{"compound": "Ir3CuZn4", "space_group": "I4/mmm", "system": "(100) surface, 4.2 Å film", "method": "SG4", "work function [eV]": 4.57}
{"compound": "UNi2In", "space_group": "Fm-3m", "system": "(110) surface, 9.0 Å film", "method": "DFT (PBEsol)", "work function [eV]": 3.23}
{"compound": "Ti3MoGa2", "space_group": "P4/mmm", "system": "(1 1 0) surface, 9.0 Å film", "method": "HSE06 hybrid DFT", "work function [eV]": 4.60}
{"compound": "MnCoGa", "space_group": "I4mm", "system": "(1 0 0) surface, 5.9 Å film", "method": "r2SCAN meta-GGA", "work function [eV]": 3.78}
{"compound": "Ba2O", "space_group": "P4/nmm", "system": "(100) surface, 7.6 Å film", "method": "r2SCAN meta-GGA", "work function [eV]": 2.07}
{"compound": "PdAu2", "space_group": "R-3m", "system": "(11-20) surface, 4.3 Å film", "method": "r2SCAN meta-GGA", "work function [eV]": 5.16}
{"compound": "Nb5Pd2", "space_group": "I4/mmm", "system": "(100) surface, 4.9 Å film", "method": "r2SCAN meta-GGA", "work function [eV]": 3.76}
{"compound": "Sc2TiZn6", "space_group": "P6/mmm", "system": "(10-10) surface, 6.4 Å film", "method": "HSE06 hybrid DFT", "work function [eV]": 4.04}
{"compound": "ScTiCo2", "system": "film with its surfaces parallel to the (110) planes, about 8 Å thick, with Y for the outermost Sc", "method": "r2SCAN meta-GGA", "remark": "doubtful", "work function [eV]": 3.42}
{"compound": "La2BiS", "space_group": "R-3m", "system": "(11-20) surface, 10.9 Å film", "method": "SOGGA", "work function [eV]": 3.05}
{"compound": "TiTa", "space_group": "P4/nmm", "system": "(0 0 1) surface, 19.3 Å film", "method": "DFT-LDA", "work function [eV]": 3.54}
{"compound": "PdIn", "system": "film with its surfaces parallel to the (001) planes, about 10 Å thick", "method": "GAM", "work function [eV]": 4.15}